Simulation summary

Within PBE+D3(BJ), W₃MoSe₄Te₂S₂ (Pm, No. 6) is found to have an electron effective mass of 0.55 m0.